Calculated properties

Formula; Space group; System; Theory; Remark; Net magnetic moment [μB/atom]
FeCoPt4Ni4; #99; (110) surface plane, film 3.8 angstroms in thickness; r²SCAN; -; 1.10
ZrVSb; -; (100)-oriented slab, around 8 Å in thickness, indices relative to the ordered structure's axes, outermost Sb exchanged for P; r²SCAN; doubtful: the cells may be in different spin or electronic states, so their differences needn't come from the stated change; 0.28
AgCuF3; #62; (001) surface plane, film 5.5 angstroms in thickness; AM05; doubtful; 0.00
ScTiCo2; #123; -; DFT-LDA; -; 0.00
Co2Pt2NiAl; -; (110)-oriented slab, with a thickness of about 8 Å; HSE; -; 0.85
FeCo3Ga2; #123; (101) surface plane, film 5.4 angstroms in thickness; HISS; -; 1.28
Fe2Pd8Sb; #12; (110) surface plane, film 7.6 angstroms in thickness; r²SCAN; -; 0.74
Na2MoCl6; #162; -; DFT-LDA; -; 0.22
MoCo2Al; #225; -; r²SCAN; -; 0.75
Co3Al; #187; (11-20) surface plane, film 3.8 angstroms in thickness; GGA-PBEsol; -; 1.15
Sc4AgCu; #123; (110) surface plane, film 9.1 angstroms in thickness; GGA-PBEsol; -; 0.00
PrRuSi2; #11; -; PBEsol+SOC; -; 0.51
RhNiCu2; #119; (100) surface plane, film 5.5 angstroms in thickness; GGA-PBEsol; -; 0.28
Zr3Co3ZnHg2; #38; -; GGA-PBEsol; -; 0.04
FeCoPt4Ni2; #139; (100) surface plane, film 7.6 angstroms in thickness; GGA-PBEsol; -; 0.91
MnAl3; #136; -; DFT-LDA; -; 0.18